Calculated properties

F-transfer step from adsorbed BH2F to the Rh(100) surface, BH2F* → BH2* + F* by harmonic transition-state theory on RPBE//rev-vdW-DF2 (remark: the path may rise further; only an estimate, as no saddle converged; further bonds break past the saddle) → log10(k1/s⁻¹), forward step, T = 200 °C 12.0, log10(k1/s⁻¹), forward step, T = 300 °C 12.0, log10(k1/s⁻¹), forward step, T = 400 °C 12.0, lg(k_rev/s⁻¹) at 300 °C, site-normalised, unit coverages 6.5, log10 of the reaction probability per incident gas molecule at 300 °C -2.1
elementary step AlH(CH3)2* → Al(CH3)2* + H* on the Al termination of RuAl(100) at 5.6 nm⁻² Cl precoverage, in-plane cell area 1.07 nm² by harmonic transition-state theory on rev-vdW-DF2 (remark: this method missed its lab check on clean surfaces' barriers; the barrier may be too high, as the path starts above the reactants' lowest state; the search may have missed a lower arrangement of the layer) → log10(k1/s⁻¹), forward step, T = 200 °C 4.3, log10(k1/s⁻¹), forward step, T = 300 °C 6.0, log10(k1/s⁻¹), forward step, T = 400 °C 7.1, lg(k_rev/s⁻¹) at 300 °C, site-normalised, unit coverages 4.6, log10 of the reactive sticking coefficient at 300 °C, neglecting site blocking by the layer 0.0
dissociation of adsorbed Co(CO)4 into adsorbed Co(CO)3 and CO on the Al/Co-terminated CoAl(110) surface bearing 3.3 C2H5 per nm², in-plane cell area 0.91 nm² by harmonic transition-state theory on r2SCAN+rVV10//rev-vdW-DF2 (remark: the same calculation in rev-vdW-DF2 missed its lab check on clean surfaces' barriers; it may split as it lands; the barrier may be too high, as the path starts above the reactants' lowest state; the slab's lower magnetic state isn't used; may be too fast, as any rise to the separated fragments isn't counted) → log10(k1/s⁻¹), forward step, T = 200 °C 2.8, log10(k1/s⁻¹), forward step, T = 300 °C 4.5, log10(k1/s⁻¹), forward step, T = 400 °C 5.7
splitting of surface-bound (CH3)3CN into adsorbed CH3C(CH2)(CH3)N and one hydrogen adatom on the silicon-terminated (112) face of tetragonal MoSi2 precovered with 7.3 nitrogen atoms per square nanometer, in-plane cell area 1.24 nm² by harmonic transition-state theory on r2SCAN+rVV10//rev-vdW-DF2 (remark: the same calculation in rev-vdW-DF2 missed its lab check on clean surfaces' barriers; the surface itself rearranges; an adsorbed state may be short-lived; the layer has a lower arrangement that the search missed; may include a further rebuilding of the surface) → log10(k1/s⁻¹), forward step, T = 200 °C -4.7, log10(k1/s⁻¹), forward step, T = 300 °C -1.7, log10(k1/s⁻¹), forward step, T = 400 °C 0.5
the reaction CH3Br* → CH3* + Br* on W(110) by harmonic transition-state theory on optB88-vdW//rev-vdW-DF2 (remark: the same calculation in rev-vdW-DF2 missed its lab check on barriers) → log10(k1/s⁻¹), forward step, T = 200 °C 10.7, log10(k1/s⁻¹), forward step, T = 300 °C 11.2, log10(k1/s⁻¹), forward step, T = 400 °C 11.5, lg(k_rev/s⁻¹) at 300 °C, site-normalised, unit coverages -8.2, log10 of the reaction probability per incident gas molecule at 300 °C 0.0
the reaction HCOOH* → COOH* + H* on Ru(0001) precovered with 5.9 CO per nm², 1.02 nm² cell by harmonic transition-state theory on r2SCAN+rVV10//rev-vdW-DF2 (remark: the same calculation in rev-vdW-DF2 missed its lab check on clean surfaces' barriers; the barrier may be too high, as the path starts above the reactants' lowest state) → log10(k1/s⁻¹), forward step, T = 200 °C 10.5, log10(k1/s⁻¹), forward step, T = 300 °C 10.9, log10(k1/s⁻¹), forward step, T = 400 °C 11.2, lg(k_rev/s⁻¹) at 300 °C, site-normalised, unit coverages 4.2
reaction Ti(NH3)CpCl* → Ti(NH2)CpCl* + H* on N/Ti-terminated TiN(100) by harmonic transition-state theory on RPBE//rev-vdW-DF2 → log10(k1/s⁻¹), forward step, T = 200 °C 8.1, log10(k1/s⁻¹), forward step, T = 300 °C 8.9, log10(k1/s⁻¹), forward step, T = 400 °C 9.4, lg(k_rev/s⁻¹) at 300 °C, site-normalised, unit coverages 2.5
Al(CH3)Cl2* dissociation to AlCl2* + CH3* on NiAl(100)-Al by harmonic transition-state theory on r2SCAN+rVV10//rev-vdW-DF2 (remark: the same calculation in rev-vdW-DF2 missed its lab check on barriers) → log10(k1/s⁻¹), forward step, T = 200 °C 5.7, log10(k1/s⁻¹), forward step, T = 300 °C 6.8, log10(k1/s⁻¹), forward step, T = 400 °C 7.6, lg(k_rev/s⁻¹) at 300 °C, site-normalised, unit coverages 7.8, log10 of the reaction probability per incident gas molecule at 300 °C 0.0
surface step Hf(CH3)* → Hf* + CH3* on the Si-terminated (210) facet of HfSi (axis convention b < c < a) by harmonic transition-state theory on RPBE//rev-vdW-DF2 → log10(k1/s⁻¹), forward step, T = 200 °C -2.1, log10(k1/s⁻¹), forward step, T = 300 °C 0.5, log10(k1/s⁻¹), forward step, T = 400 °C 2.4, lg(k_rev/s⁻¹) at 300 °C, site-normalised, unit coverages 11.5
bond-breaking step MoO2Cl2* → MoOCl2* + O* on aluminum-precovered molybdenum (321), 5.4 Al nm⁻², in-plane cell area 1.11 nm² by harmonic transition-state theory on optB88-vdW//rev-vdW-DF2 (remark: the same calculation in rev-vdW-DF2 missed its lab check on clean surfaces' barriers; it may split as it lands; may be too fast, as any rise to the separated fragments isn't counted) → log10(k1/s⁻¹), forward step, T = 200 °C 8.8, log10(k1/s⁻¹), forward step, T = 300 °C 9.6, log10(k1/s⁻¹), forward step, T = 400 °C 10.1
CH2OH* → HCHO* + H* on Al/Cu-terminated θ-CuAl2(101) by harmonic transition-state theory on rev-vdW-DF2 (remark: this method missed its lab check on barriers) → log10(k1/s⁻¹), forward step, T = 200 °C 8.0, log10(k1/s⁻¹), forward step, T = 300 °C 8.8, log10(k1/s⁻¹), forward step, T = 400 °C 9.4, lg(k_rev/s⁻¹) at 300 °C, site-normalised, unit coverages 3.7
reaction CHCCHC* → 2 CHC* on Ni/Si-terminated NiSi(010) (axes b < a < c) by harmonic transition-state theory on rev-vdW-DF2 (remark: this method missed its lab check on barriers; the surface itself rearranges) → log10(k1/s⁻¹), forward step, T = 200 °C 0.2, log10(k1/s⁻¹), forward step, T = 300 °C 2.6, log10(k1/s⁻¹), forward step, T = 400 °C 4.3, lg(k_rev/s⁻¹) at 300 °C, site-normalised, unit coverages 4.7
the reaction TaBr5* + Al* → TaBr4* + AlBr* on Al-terminated Al3Ta(110) precovered with 17.2 Al per nm², 1.4 nm² cell by harmonic transition-state theory on r2SCAN+rVV10//rev-vdW-DF2 (remark: the same calculation in rev-vdW-DF2 missed its lab check on clean surfaces' barriers; the saddle has no imaginary mode on a rigid slab; may be too fast, as any rise to the separated fragments isn't counted) → log10 k_fwd (s⁻¹ per site, unit coverages) at 200 °C 11.3, log10 k_fwd (s⁻¹ per site, unit coverages) at 300 °C 11.4, log10 k_fwd (s⁻¹ per site, unit coverages) at 400 °C 11.5
hydrogen transfer from cyclo[CH2CH2CHCHCHCHCHCH]* to the mixed Al–Cu-terminated η2-CuAl(001) surface (axes b < c < a), giving cyclo[CH2CHCHCHCHCHCHCH]* + H* by harmonic transition-state theory on optB88-vdW//rev-vdW-DF2 (remark: the same calculation in rev-vdW-DF2 missed its lab check on barriers) → log10(k1/s⁻¹), forward step, T = 200 °C 1.1, log10(k1/s⁻¹), forward step, T = 300 °C 3.2, log10(k1/s⁻¹), forward step, T = 400 °C 4.7, lg(k_rev/s⁻¹) at 300 °C, site-normalised, unit coverages 4.9, log10 of the reaction probability per incident gas molecule at 300 °C 0.0
surface decomposition of C2H2* to CHC* + H* on the Al termination of Ni2Al3(10-11) by harmonic transition-state theory on r2SCAN+rVV10//rev-vdW-DF2 (remark: the same calculation in rev-vdW-DF2 missed its lab check on barriers) → log10(k1/s⁻¹), forward step, T = 200 °C -2.5, log10(k1/s⁻¹), forward step, T = 300 °C 0.3, log10(k1/s⁻¹), forward step, T = 400 °C 2.2, lg(k_rev/s⁻¹) at 300 °C, site-normalised, unit coverages 4.4, log10 of the reaction probability per incident gas molecule at 300 °C 0.0
reaction of adsorbed Mo(NH3)Br to form adsorbed Mo(HBr)(NH2) at the molybdenum/nitrogen-terminated (001) face of beta-phase Mo2N by harmonic transition-state theory on r2SCAN+rVV10//rev-vdW-DF2 (remark: the same calculation in rev-vdW-DF2 missed its lab check on barriers; the path's real top is probably higher; only an estimate, as no saddle converged) → log10(k1/s⁻¹), forward step, T = 200 °C -13.7, log10(k1/s⁻¹), forward step, T = 300 °C -8.9, log10(k1/s⁻¹), forward step, T = 400 °C -5.5, log10 of the reverse rate constant in s⁻¹ at 300 °C 6.3